## Zr2MoPd (P4/mmm)
DFT (r2SCAN) results
wavelength of the dip in reflectivity: 620 nm
reflectance at the dip minimum: 56 %